With PET-OMAD-S (machine-learned potential), we obtain for Al2Ga2B3Sb7 in I-4m2 a Voigt–Reuss–Hill shear modulus of 35.60 GPa, an aggregate Young's modulus Y (VRH) of 90.71 GPa, an elastic stiffness c11 of 119.0 GPa, an elastic stiffness c12 of 29.89 GPa, an elastic stiffness c13 of 49.29 GPa and an elastic stiffness c33 of 107.9 GPa.

With MACE-MPA-0 (machine-learned potential), we obtain for ScRuGa in Cmcm a Voigt–Reuss–Hill shear modulus of 52.18 GPa, an aggregate Young's modulus Y (VRH) of 131.0 GPa, a ν_VRH of 0.255, a longitudinal acoustic velocity (polycrystalline average) of 4.781 km/s, a polycrystalline transverse sound velocity of 2.741 km/s and a Debye temperature from elastic wave velocities of 351.2 K.

Calculations on AlMgBF8 in Cm with HSE06+D3(BJ) yield a Voigt–Reuss–Hill shear modulus of 16.68 GPa, an aggregate Young's modulus Y (VRH) of 41.75 GPa, a maximum zone-centre vibrational frequency of the computational cell of 1191 cm-1 and a ν_VRH of 0.252.

With PET-OMat-S (machine-learned potential), we obtain for Ni5Fe in P-6m2 a Voigt–Reuss–Hill shear modulus of 78.82 GPa, an aggregate Young's modulus Y (VRH) of 205.4 GPa, an elastic stiffness c11 of 297.0 GPa, an elastic stiffness c12 of 135.0 GPa, an elastic stiffness c13 of 91.52 GPa and an elastic stiffness c33 of 331.6 GPa.

Calculations on NiZr4Ge in I422 with MACE-MPA-0 (machine-learned potential) yield a Voigt–Reuss–Hill shear modulus of 42.61 GPa, an aggregate Young's modulus Y (VRH) of 113.4 GPa, an elastic stiffness c11 of 165.8 GPa, an elastic stiffness c12 of 92.62 GPa, an elastic stiffness c13 of 83.59 GPa and an elastic stiffness c33 of 153.6 GPa.

With PET-OMat-S+D3(BJ) (machine-learned potential), we obtain for MgZnAsI in R-3m a Voigt–Reuss–Hill shear modulus of 14.77 GPa, an aggregate Young's modulus Y (VRH) of 37.88 GPa, an elastic stiffness c11 of 83.43 GPa, an elastic stiffness c12 of 27.54 GPa, an elastic stiffness c13 of 8.28 GPa and an elastic stiffness c33 of 35.80 GPa.

With PET-OMAD-S (machine-learned potential), we obtain for InHf4C2Se in P-6m2 a Voigt–Reuss–Hill shear modulus of 94.76 GPa, an aggregate Young's modulus Y (VRH) of 232.1 GPa, an elastic stiffness c11 of 265.9 GPa, an elastic stiffness c12 of 73.01 GPa, an elastic stiffness c13 of 81.42 GPa and an elastic stiffness c33 of 260.5 GPa.

Calculations on AlAuTi in P-62m with MACE-MPA-0 (machine-learned potential) yield a Voigt–Reuss–Hill shear modulus of 50.26 GPa, an aggregate Young's modulus Y (VRH) of 134.4 GPa, an elastic stiffness c11 of 204.4 GPa, an elastic stiffness c12 of 113.0 GPa, an elastic stiffness c13 of 111.2 GPa and an elastic stiffness c33 of 166.2 GPa.